GdYN₂ (R3̄m); r2SCAN; net moment 1.8 μB per atom
Fe₆CoPt₁₂ (R3̄); r2SCAN; net moment 1.4 μB per atom
Sc₈FeAg₂ (C2/m); r2SCAN; net moment 0.0 μB per atom
MnSnF₄ (P1̄); r2SCAN+U; net moment 0.0 μB per atom
Fe₆GaGe (P4/mmm); r2SCAN; net moment 1.8 μB per atom
LiPuZrS₄ (Imma); r2SCAN; net moment 0.7 μB per atom
ZnRhPuO6 (P-31c); r2SCAN; net moment 0.0 μB per atom
Ce₄Si₂O₇S₃ (I4₁/amd); r2SCAN; net moment 0.0 μB per atom
InPuVCl₆ (P3̄1c); r2SCAN+U; net moment 0.0 μB per atom
Cr₁₂BP₃ (P1); r2SCAN; net moment 0.0 μB per atom
Sr₂Co₁₂P₇ (P6̄); r2SCAN; net moment 0.4 μB per atom
Ba₅Sb₂ (C2/c); r2SCAN+rVV10; net moment 0.0 μB per atom
NiMn(OH)₂Cl₂ (P3m1); r2SCAN+U+rVV10; net moment 0.2 μB per atom
YCrUO₆ (P3̄1c); r2SCAN+U; net moment 0.0 μB per atom
Zr3MnRh2 (P4/mmm); r2SCAN; net moment 0.0 μB per atom
Ce₂FePt₃Si₄ (P4̄m2); r2SCAN; net moment 0.0 μB per atom
Cs4KZn3F12 (Im-3m); r2SCAN; net moment 0.1 μB per atom
Y3NiPd (C2/m); r2SCAN; net moment 0.0 μB per atom
CoNiIr (Cmcm); r2SCAN; net moment 1.1 μB per atom
Ni2CrSe6 (C2/m); r2SCAN+rVV10; net moment 0.3 μB per atom
BaTi₁₂Se₁₆ (P1̄); r2SCAN; net moment 0.0 μB per atom
Sr₂FeO₃Cl (P4/nmm); r2SCAN+U; net moment 0.0 μB per atom
K2CuF5 (P4/mmm); r2SCAN; net moment 0.0 μB per atom
PtV₂Te₆ (C2/m); r2SCAN+rVV10; net moment 0.0 μB per atom
Ag₂Ir₂O₇ (Fd3̄m); r2SCAN; net moment 0.1 μB per atom
V₄MnRu (Cmmm); r2SCAN; net moment 0.0 μB per atom
NpB6 (Pm-3m); r2SCAN; net moment 0.0 μB per atom
FeAl (R-3m); r2SCAN; net moment 1.1 μB per atom
K₄NaCe₃O₈ (R3̄m); r2SCAN+U; net moment 0.1 μB per atom
Na₂UF₆ (Immm); r2SCAN+U; net moment 0.0 μB per atom
NaBeVSe₃ (Cmcm); r2SCAN; net moment 0.3 μB per atom
6H-CsNiF₃ (P6₃/mmc); r2SCAN+U; net moment 0.1 μB per atom [experimental value: CsNiF3 (phase not stated): saturation moment per atom = 0.12 μB (4.2 K, not the form ordering near 2.7 K)]